Mo at the Σ3(112)[11̄0] symmetric tilt GB in fcc Ir, solute coverage 1.38 atoms/nm²
functional: r2SCAN
remark: this method missed its lab check; the solute's site lies off the boundary plane
most negative segregation energy among the sites, from the most stable site in bulk Ir (negative = attractive): 0.10 eV